double perovskite RuLa2LiO6, element: Ru by r2SCAN+rVV10 -> range of the isomer shifts of ⁹⁹Ru's sites 0.00 mm/s, quadrupole coupling of ⁹⁹Ru 0.05 mm/s